Computed values

formula & case & functional & remark & surface energy [J/m²] \\
\hline
(211) surface of antipolar orthorhombic (Pbca) HfO2 & long axis a, bare, lowest termination found & r2SCAN+rVV10 & not checked against measurements & 1.64 \\